At the optB86b-vdW on r²SCAN geometries level, V solute in TaC (space group Fm-3m, no. 225) (element-rich limits at μ_i = μ_i(pure element) or where a vacancy formation energy reaches zero, other compounds neglected) (remark: not checked against measurements) shows an activation energy for interstitial diffusion at equilibrium under Ta-rich conditions, referenced to the most stable site of 8.82 eV and an activation energy for interstitial diffusion at equilibrium under C-rich conditions, referenced to the most stable site of 9.42 eV. At the RPBE on r²SCAN geometries level, Cd solute in IrSi (space group Pnma, no. 62) (element-rich limits at μ_i = μ_i(pure element) or where a vacancy formation energy reaches zero, other compounds neglected) (remark: not checked against measurements) shows an activation energy for interstitial diffusion at equilibrium under Ir-rich conditions, referenced to the most stable site of 3.50 eV and an activation energy for interstitial diffusion at equilibrium under Si-rich conditions, referenced to the most stable site of 4.49 eV. At the optB86b-vdW on r²SCAN geometries level, Pd solute in IrO2 (space group P42/mnm, no. 136) (element-rich limits at μ_i = μ_i(pure element) or where a vacancy formation energy reaches zero, other compounds neglected) (remark: not checked against measurements) shows an activation energy for interstitial diffusion at equilibrium under Ir-rich conditions, referenced to the most stable site of 3.99 eV and an activation energy for interstitial diffusion at equilibrium under O-rich conditions, referenced to the most stable site of 6.83 eV. At the RPBE on r²SCAN geometries level, dissolved Li in MoN (space group Pnma) (rich limits set by the pure elements or spontaneous vacancies, ignoring other compounds) (remark: not checked against measurements; the perfect host can distort, which makes this less sure; this route is in doubt) shows an activation energy for interstitial diffusion at equilibrium under Mo-rich conditions, referenced to the most stable site of 6.19 eV and an activation energy for interstitial diffusion at equilibrium under N-rich conditions, referenced to the most stable site of 6.63 eV. According to r2SCAN, Ir solute in VN (space group P-6m2, no. 187) (element-rich limits at μ_i = μ_i(pure element) or where a vacancy formation energy reaches zero, other compounds neglected) (remark: not checked against measurements; this route is in doubt) has an activation energy for interstitial diffusion at equilibrium under V-rich conditions, referenced to the most stable site of 9.15 eV and an activation energy for interstitial diffusion at equilibrium under N-rich conditions, referenced to the most stable site of 11.86 eV. According to r2SCAN, Mn solute in Ta4N5 (space group I4/m, no. 87) (element-rich limits at μ_i = μ_i(pure element) or where a vacancy formation energy reaches zero, other compounds neglected) (remark: not checked against measurements) has an activation energy for interstitial diffusion at equilibrium under Ta-rich conditions, referenced to the most stable site of 5.38 eV and an activation energy for interstitial diffusion at equilibrium under N-rich conditions, referenced to the most stable site of 6.54 eV. According to optB86b-vdW on r²SCAN geometries, Sb solute in Mo3Si (space group Pm-3n, no. 223) (element-rich limits at μ_i = μ_i(pure element) or where a vacancy formation energy reaches zero, other compounds neglected) (remark: not checked against measurements) has an activation energy for interstitial diffusion at equilibrium under Mo-rich conditions, referenced to the most stable site of 9.76 eV and an activation energy for interstitial diffusion at equilibrium under Si-rich conditions, referenced to the most stable site of 8.54 eV. At the RPBE on r²SCAN geometries level, dissolved Cr in Ni3Si (space group Pm-3m) (rich limits set by the pure elements or spontaneous vacancies, ignoring other compounds) (remark: not checked against measurements) shows an activation energy for interstitial diffusion at equilibrium under Ni-rich conditions, referenced to the most stable site of 4.18 eV and an activation energy for interstitial diffusion at equilibrium under Si-rich conditions, referenced to the most stable site of 4.28 eV.